DFT results

formula	symmetry	theory	result
MgGe2VO6	P21/c	r2SCAN+U	occupation n_4s per Ge atom 0.5; barycentre of the filled part of the Ge 4s band referenced to the valence band edge Ev -10.47 eV; occupation n_4p per Ge atom 1.0; barycentre of the filled part of the Ge 4p band referenced to the valence band edge Ev -7.38 eV; occupation n_3d per V atom 3.5; barycentre of the filled part of the V 3d band referenced to the valence band edge Ev -0.91 eV
La2Ni4SnAs3	P-4m2, no. 115	DFT-r2SCAN	occupation n_5s per Sn atom 1.4; centroid of the occupied Sn 5s PDOS (EF = 0) -7.78 eV; occupation n_5p per Sn atom 2.7; centroid of the occupied Sn 5p PDOS (EF = 0) -3.53 eV; occupation n_4s per As atom 1.6; centroid of the occupied As 4s PDOS (EF = 0) -11.68 eV
PdAu8In2	C2/m, no. 12	DFT-r2SCAN	occupation n_4d per Pd atom 9.5; centroid of the occupied Pd 4d PDOS (EF = 0) -2.17 eV; occupation n_5d per Au atom 9.7; centroid of the occupied Au 5d PDOS (EF = 0) -4.57 eV; occupation n_5s per In atom 1.3; centroid of the occupied In 5s PDOS (EF = 0) -6.20 eV
Cs2B4O5(OH)4·H2O	P-1, no. 2	DFT-r2SCAN	occupation n_5p per Cs atom 6.0; barycentre of the filled part of the Cs 5p band referenced to the valence band edge Ev -5.92 eV; occupation n_1s per H atom 0.4; barycentre of the filled part of the H 1s band referenced to the valence band edge Ev -6.27 eV; occupation n_2p per B atom 1.1; barycentre of the filled part of the B 2p band referenced to the valence band edge Ev -4.75 eV
Mn3Ni3As2P	P-62m, no. 189	DFT-r2SCAN	occupation n_3d per Mn atom 5.6; centroid of the occupied Mn 3d PDOS (EF = 0) -3.09 eV; occupation n_3d per Ni atom 8.9; centroid of the occupied Ni 3d PDOS (EF = 0) -2.25 eV; occupation n_4s per As atom 1.6; centroid of the occupied As 4s PDOS (EF = 0) -12.50 eV
Er3SiO4(SeO3)2F	Pnna, no. 52	DFT-r2SCAN	occupation n_2p per O atom 4.9; barycentre of the filled part of the O 2p band referenced to the valence band edge Ev -2.31 eV; occupation n_2p per F atom 5.6; barycentre of the filled part of the F 2p band referenced to the valence band edge Ev -3.26 eV
HfMn6Ge6	P6/mmm, no. 191	DFT-r2SCAN	occupation n_4p per Ge atom 2.9; centroid of the occupied Ge 4p PDOS (EF = 0) -3.93 eV
Ti2Cr4Ga3C3	C2/c, no. 15	DFT-r2SCAN	occupation n_3d per Ti atom 2.8; centroid of the occupied Ti 3d PDOS (EF = 0) -2.84 eV; occupation n_3d per Cr atom 5.0; centroid of the occupied Cr 3d PDOS (EF = 0) -2.72 eV; occupation n_4s per Ga atom 1.1; centroid of the occupied Ga 4s PDOS (EF = 0) -6.78 eV
Mg2O(SO4)	C2/m, no. 12	DFT-r2SCAN	occupation n_3p per S atom 1.2; barycentre of the filled part of the S 3p band referenced to the valence band edge Ev -6.98 eV; occupation n_2p per O atom 5.1; barycentre of the filled part of the O 2p band referenced to the valence band edge Ev -2.99 eV
C15H10Cl2O	P-1	r2SCAN+rVV10	occupation n_2p per C atom 2.8; barycentre of the filled part of the C 2p band referenced to the valence band edge Ev -4.73 eV; occupation n_1s per H atom 0.7; barycentre of the filled part of the H 1s band referenced to the valence band edge Ev -5.70 eV; occupation n_2p per O atom 4.6; barycentre of the filled part of the O 2p band referenced to the valence band edge Ev -2.93 eV
NaHAt	P-1, no. 2	r2SCAN+rVV10	occupation n_1s per H atom 1.0; barycentre of the filled part of the H 1s band referenced to the valence band edge Ev -5.35 eV; occupation n_6p per At atom 5.7; barycentre of the filled part of the At 6p band referenced to the valence band edge Ev -0.92 eV
TaNb3Ru2	Cmmm, no. 65	DFT-r2SCAN	occupation n_5d per Ta atom 4.1; centroid of the occupied Ta 5d PDOS (EF = 0) -2.18 eV; occupation n_4d per Nb atom 4.1; centroid of the occupied Nb 4d PDOS (EF = 0) -2.86 eV; occupation n_4d per Ru atom 7.2; centroid of the occupied Ru 4d PDOS (EF = 0) -3.29 eV
C11H11FN2O	P2_1, no. 4	r2SCAN+rVV10	occupation n_2p per N atom 3.4; barycentre of the filled part of the N 2p band referenced to the valence band edge Ev -4.53 eV; occupation n_2p per F atom 5.3; barycentre of the filled part of the F 2p band referenced to the valence band edge Ev -5.81 eV
CaLa8Co2	C2/m, no. 12	DFT-r2SCAN	occupation n_5d per La atom 2.4; centroid of the occupied La 5d PDOS (EF = 0) -1.20 eV; occupation n_4f per La atom 0.1; centroid of the occupied La 4f PDOS (EF = 0) -1.17 eV; occupation n_3d per Co atom 7.9; centroid of the occupied Co 3d PDOS (EF = 0) -1.72 eV
BaNi2In2	C2/m, no. 12	DFT-r2SCAN	occupation n_5p per In atom 2.4; centroid of the occupied In 5p PDOS (EF = 0) -2.54 eV
lead(II) perrhenate	P31m, no. 157	DFT-r2SCAN	occupation n_2p per O atom 4.7; barycentre of the filled part of the O 2p band referenced to the valence band edge Ev -2.22 eV